DFT results

compound & symmetry & method & result \\
\hline
tetragonal RaSrCl$_{4}$ & P4/mmm, tetragonal & r2SCAN+rVV10 shifted to the HSE06 gap & static index of refraction (electronic only) 1.70; high-frequency dielectric constant ε$_{∞}$ 2.88; optical constant n at 589 nm 1.72; static electronic birefringence 0.007; double refraction for 589 nm light 0.007; Abbe's number 49 \\
orthorhombic CsCuNpSe$_{3}$ & Cmcm, orthorhombic & r2SCAN+rVV10 shifted to the HSE06 gap & static index of refraction (electronic only) 2.50; high-frequency dielectric constant ε$_{∞}$ 6.23; optical constant n at 589 nm 2.94; static electronic birefringence 0.339; double refraction for 589 nm light 0.683; direct absorption edge (α = 1 μm⁻¹) 2.16 eV \\
orthorhombic Na$_{5}$AuO$_{2}$(CO$_{3}$) & Pmm2, orthorhombic & r2SCAN shifted to the HSE06 gap & static index of refraction (electronic only) 1.67; high-frequency dielectric constant ε$_{∞}$ 2.79; optical constant n at 589 nm 1.71; static electronic birefringence 0.187; double refraction for 589 nm light 0.215; Abbe's number 20 \\
monoclinic Cs$_{2}$TlYCl$_{6}$ & P2$_{1}$/c, monoclinic & r2SCAN shifted to the HSE06 gap + spin-orbit coupling & static index of refraction (electronic only) 1.73; high-frequency dielectric constant ε$_{∞}$ 3.00; optical constant n at 589 nm 1.77; static electronic birefringence 0.010; double refraction for 589 nm light 0.011; Abbe's number 31 \\
Na2Pb3NpS6 & C2/m & r2SCAN+rVV10 shifted to the HSE06 gap & static index of refraction (electronic only) 2.68; high-frequency dielectric constant ε$_{∞}$ 7.18; optical constant n at 589 nm 2.95; static electronic birefringence 0.141; double refraction for 589 nm light 0.212; direct absorption edge (α = 1 μm⁻¹) 2.29 eV \\
cubic Rb$_{2}$KInH$_{6}$ & Fm$\bar{3}$m, cubic & r2SCAN shifted to the HSE06 gap & static index of refraction (electronic only) 1.76; high-frequency dielectric constant ε$_{∞}$ 3.11; optical constant n at 589 nm 1.81; Abbe's number 21; direct absorption edge (α = 1 μm⁻¹) 4.03 eV; computed energy difference ΔE (absorption onset minus band gap) 1.10 eV \\
trigonal TlNpTiO$_{6}$ & P312, trigonal & r2SCAN shifted to the HSE06 gap + spin-orbit coupling & static index of refraction (electronic only) 2.24; high-frequency dielectric constant ε$_{∞}$ 5.03; optical constant n at 589 nm 2.53; static electronic birefringence 0.181; double refraction for 589 nm light 0.111; direct absorption edge (α = 1 μm⁻¹) 2.10 eV \\
LuAc2SbO7 & Imma & r2SCAN shifted to the HSE06 gap & static index of refraction (electronic only) 1.94; high-frequency dielectric constant ε$_{∞}$ 3.77; optical constant n at 589 nm 1.97; static electronic birefringence 0.002; double refraction for 589 nm light 0.002; Abbe's number 44 \\
monoclinic LiLa$_{2}$SbO$_{6}$ & P2$_{1}$/c, monoclinic & r2SCAN shifted to the HSE06 gap & static index of refraction (electronic only) 1.98; high-frequency dielectric constant ε$_{∞}$ 3.90; optical constant n at 589 nm 2.01; static electronic birefringence 0.026; double refraction for 589 nm light 0.027; Abbe's number 45 \\
Cd(BrO3)2·2H2O & P212121 & r2SCAN+rVV10 shifted to the HSE06 gap & static index of refraction (electronic only) 1.80; high-frequency dielectric constant ε$_{∞}$ 3.25; optical constant n at 589 nm 1.83; static electronic birefringence 0.103; double refraction for 589 nm light 0.110; Abbe's number 38 \\
hexagonal FrKPo$_{2}$ & P$\bar{6}$m2, hexagonal & r2SCAN+rVV10 shifted to the HSE06 gap & static index of refraction (electronic only) 2.23; high-frequency dielectric constant ε$_{∞}$ 4.99; optical constant n at 589 nm 2.39; static electronic birefringence 0.589; double refraction for 589 nm light 1.002; direct absorption edge (α = 1 μm⁻¹) 1.06 eV \\
triclinic MgSb$_{2}$H$_{4}$F$_{16}$ & P$\bar{1}$, triclinic & r2SCAN+rVV10 shifted to the HSE06 gap & static index of refraction (electronic only) 1.42; high-frequency dielectric constant ε$_{∞}$ 2.01; optical constant n at 589 nm 1.42; static electronic birefringence 0.027; double refraction for 589 nm light 0.028; Abbe's number 93 \\